DFT results

According to r2SCAN, GaCu2NiSc4 in R-3m, rhombohedral has a shear modulus G of 44.0 GPa, a modulus of elasticity in tension of 115 GPa, a Poisson's ratio of 0.30, a density of 5.30 g cm⁻³, a B of 97.9 GPa and a Ranganathan–Ostoja-Starzewski anisotropy index of 0.52.
At the r2SCAN+rVV10 level, C12H26S2 in P-1, triclinic shows a shear modulus G of 7.7 GPa, a modulus of elasticity in tension of 19.5 GPa, a Poisson's ratio of 0.27, a density of 1.23 g cm⁻³, a B of 11.4 GPa and a Ranganathan–Ostoja-Starzewski anisotropy index of 5.2.
According to r2SCAN, USrBa2O6 in P2_1/c, monoclinic has a shear modulus G of 41.1 GPa, a modulus of elasticity in tension of 108 GPa, a Poisson's ratio of 0.32, a density of 6.63 g cm⁻³, a B of 97.4 GPa and a Ranganathan–Ostoja-Starzewski anisotropy index of 0.14.
At the r2SCAN level, Ga5PdHf in P4/mmm, tetragonal shows a shear modulus G of 35.0 GPa, a modulus of elasticity in tension of 94.8 GPa, a Poisson's ratio of 0.35, a density of 8.78 g cm⁻³, a B of 107 GPa and a Ranganathan–Ostoja-Starzewski anisotropy index of 0.30.
According to r2SCAN, CsCl-type CdCa has a shear modulus G of 20.0 GPa, a modulus of elasticity in tension of 50.4 GPa, a Poisson's ratio of 0.26, a density of 4.55 g cm⁻³, a B of 34.8 GPa and a Ranganathan–Ostoja-Starzewski anisotropy index of 1.9.
According to r2SCAN, RuBaSbO6 in P312, trigonal has a shear modulus G of 40.3 GPa, a modulus of elasticity in tension of 106 GPa, a Poisson's ratio of 0.32, a density of 5.44 g cm⁻³, a B of 90.9 GPa and a Ranganathan–Ostoja-Starzewski anisotropy index of 1.1.
At the r2SCAN level, LiEu2Fe2N3 in C2/c shows a shear modulus G of 52.5 GPa, a modulus of elasticity in tension of 131 GPa, a Poisson's ratio of 0.25, a density of 6.76 g cm⁻³, a B of 85.3 GPa and a Ranganathan–Ostoja-Starzewski anisotropy index of 0.62.
According to r2SCAN+U, Mn5Ca2Ba7O20 in R-3m, rhombohedral has a shear modulus G of 47.8 GPa, a modulus of elasticity in tension of 123 GPa, a Poisson's ratio of 0.28, a density of 5.40 g cm⁻³, a B of 95.0 GPa and a Ranganathan–Ostoja-Starzewski anisotropy index of 0.25.